amorphous indium gallium zinc oxide with an atomic ratio of In:Ga:Zn = 10:1:1, O atom (bonded to 3 In and 1 Zn at 1.95 to 2.23 Å) (the higher in coupling of 2 such), defect-free, melt-quenched sample 2
functional: LAK on r2SCAN geometries
remark: such values missed their lab check; a learned potential made the glass
¹⁷O quadrupole coupling constant (C_Q): -0.56 MHz

2H polytype of MoTe2 (P63/mmc) with niobium replacing 12.5% of the molybdenum (1.6×10²¹ dopant atoms per cm³), bulk layered structure, periodically repeated neutral impurities, r2SCAN+rVV10 lattice of the pure host, spin-orbit coupling not included
functional: LAK on r2SCAN+rVV10 geometries
remark: the same calculation in HSE06 missed its lab check; the sampled k-points may miss some valleys
hole optical effective mass (undoped host, same hole concentration, jellium background): 1.41 m0
unscreened free-carrier plasma energy of the dopant-free host under p-type jellium doping to the same carrier concentration: 1.26 eV

amorphous SiO2 with 4.1 OH/nm², H2 adsorbed on a full inhibitor layer of (dimethylamino)trimethylsilane (bound by SiMe3(NMe2) + H* → SiC3H9* + C2H7N; 2.8 per nm²), surface cell area 1.45 nm²
functional: transition-state theory on optB88-vdW//r2SCAN+rVV10
remark: r2SCAN+rVV10 missed its lab check on layers' densities and losses; one patch of a glass that a learned potential made; the slab has a lower form
log10 of the molecular desorption rate constant in s⁻¹ at 150 °C: 11.7
log10 of the molecular desorption rate constant in s⁻¹ at 250 °C: 11.6
log10 of the molecular desorption rate constant in s⁻¹ at 350 °C: 11.5
log10 of the molecular desorption rate constant in s⁻¹ at 450 °C: 11.4

Si(111), with one H on each top Si atom, reaction Si-H* + SiH2(NEt2)2 → Si-SiH2(NEt2)* + HNEt2 (ligand exchange on a hydrogen-ended surface), 1.15 nm² cell
functional: rev-vdW-DF2//r2SCAN+rVV10
remark: not checked against measurements
activation energy Ea measured from the adsorbed state: 0.98 eV
ETS relative to the separated reactants: 0.38 eV
reverse energy barrier from the product state before desorption: 0.63 eV
overall kinetic barrier (largest E_later − E_earlier over all pairs of states, counting desorption): 0.98 eV

Cl abstraction from CuCl* by Al(N(CH3)2)2* to produce Cu* and Al(N(CH3)2)2Cl* on the Al-terminated θ-CuAl2(001) slab
functional: optB88-vdW//rev-vdW-DF2
remark: this method puts whole depositions too far uphill; the surface itself rearranges
ΔrE for separately adsorbed species: -0.48 eV

a-In-Zn-O (In:Zn = 2:1) containing an H_i defect, Δμ = 0 relative to ½H2, EF = CBM, sample 8 with 168 atoms
functional: DD-PBE0
remark: a learned potential made the glass; not checked against measurements; corrected for the glass's own relaxation
E_f at the most stable site (q = +1): -1.29 eV

amorphous indium gallium zinc oxide with an atomic ratio of In:Ga:Zn = 2:1:2, O atom (bonded to 3 In; 3.23 Å from the defect) at an O vacancy holding one H (charge -1; as H on metal; the missing O was bonded to 2 In, 1 Ga and 1 Zn; nearest metals Zn at 1.9 Å, In at 2.0 Å, In at 2.5 Å, Ga at 2.6 Å and Zn at 3.2 Å)
functional: DFT (r2SCAN)
remark: such values missed their lab check; a learned potential made the glass; metals trap two of the electrons, and in HSE06 such forms are almost never as stable as charge +1
¹⁷O quadrupole coupling constant (C_Q): 5.17 MHz
quadrupolar asymmetry: 0.19

BH3(a) → BH2(a) + H(a) on the Mo(110) surface with a preadsorbed oxygen density of 10.7 atoms/nm², supercell area of 1.12 nm²
functional: RPBE//rev-vdW-DF2
remark: the layer has a lower arrangement that the search missed; the barrier may be far too high, as the path may not begin at the reactant's lowest pose; the layer rearranges into a higher form than its reference, and a lower one may exist; the barrier may be too low, as DFT didn't follow the whole path
Ea from the adsorbed reactant: 0.98 eV
ΔΔE_TS (covered − clean, each vs. gas phase): 1.60 eV

2H-MoTe2, substitutional Cl on the Te site
functional: r2SCAN+rVV10
Q_Bader(Cl), q = +1: -0.61 e

surface reaction TaNF3(ads) → TaF3(ads) + N(ads) on ε-TaN(10-11) with N termination
functional: rev-vdW-DF2
remark: this method missed its lab check
Ea from the adsorbed reactant: 3.95 eV

Cu native-oxide surrogate, Cu2O(100) with 5.6 bridging OH per square nanometer, reaction Ru(tmm)(CO)3 → Ru(tmm)(CO)2* + CO (Ru(tmm)(CO)3 = tricarbonyl(trimethylenemethane)ruthenium) at a full inhibitor layer of ethanol (bound by EtOH + OH* → C2H5O* + H2O; 5.6 per nm²), less one molecule per cell,, surface cell area 1.43 nm², p = 10 Pa
functional: transition-state theory on HSE06-D3(BJ)//r2SCAN+rVV10
remark: not checked against measurements; with estimated vibrations
Arrhenius parameter Ea for the rate constant from the adsorbed state at 250 °C: 3.31 eV
log10(k/s⁻¹) from the adsorbed state at 250 °C: -19.5
log10 of the rate constant of the reverse reaction in s⁻¹ at 250 °C: -1.9
kB T² d ln k_des/dT for the gaseous product at 250 °C: 0.97 eV
log10 of the rate coefficient for desorption of the gaseous product in s⁻¹ at 250 °C: 6.4
lg of the reactive collision probability at the surface at 250 °C: -31.6

Ge, lattice vacancy neighboring an interstitial F atom, overall spin moment 2 μB when the defect charge is -1, 1 μB when it is -2
functional: hybrid DFT (HSE06)
remark: the spin is unsure
(-1/-2) level relative to the valence band maximum: 0.55 eV
(-1/-2) level's depth below the conduction band minimum: 0.24 eV

Sb in place of one Zr atom 1.1 Å below the Si-terminated ZrSi2(021) surface, axes c < a < b, Sb relaxes off the site
functional: r2SCAN+rVV10 on rescaled rev-vdW-DF2 geometries
remark: the same calculation in rev-vdW-DF2 missed its lab check on pure metals
substitutional impurity formation energy (μ_Sb set by gaseous SbH3 minus 3/2 H2, μ_Zr by bulk solid Zr): 1.76 eV

AlScAg2 (Fm-3m), after r2SCAN structural relaxation
functional: HSE06 + Boltzmann transport with a constant relaxation time
remark: the same calculation in r2SCAN missed its lab check on Hall coefficients for a constant mean free path
ordinary Hall coefficient R0 in the weak-field limit at 295 K (negative for electron-like carriers): 0.450 ×10⁻¹⁰ m³/C

amorphous Rh80Al20, melt-quenched
functional: r2SCAN on PBEsol geometries
remark: one sample is partly crystalline; a learned potential made the glass
electronic DOS N(εF) per atom: 1.1 states/(eV atom)

amorphous InGaZnO4, O atom (bonded to 1 In, 1 Ga and 2 Zn; to 1 In, 1 Ga and 1 Zn without the defect; 3.06 Å from the defect) at interstitial H (charge -1; as a hydroxyl; nearest metals Zn at 2.4 Å, Ga at 2.5 Å, Ga at 2.7 Å, Zn at 2.9 Å and Zn at 2.9 Å)
functional: DFT (r2SCAN)
remark: not checked against measurements; a learned potential made the glass; it may ionize in a larger cell; metals trap two of the electrons, and in HSE06 such forms are almost never as stable as charge +1; without the cell's charged background, about 0.2 eV higher per unit of positive charge; with the core hole its sign may differ
O 1s XPS binding energy shift (initial-state approximation) referenced to the mean of all O sites in the defect-free film: 0.49 eV
defect-induced initial-state shift in the O 1s binding energy of the same atom: 0.22 eV